First-principles data

Formula	Space group	Method	Vzz at the Ba nucleus [×10²¹ V/m²]	Quadrupole asymmetry parameter for barium	Size of the Ba NMR quadrupolar coupling CQ [MHz]	max. NQR freq. (Ba) [MHz]	Vzz at the C nucleus [×10²¹ V/m²]	Quadrupole asymmetry parameter for carbon
Ba2(CO3)F2	Pbcn	r2SCAN	8.52	0.54	48.6	25.5	3.07	0.02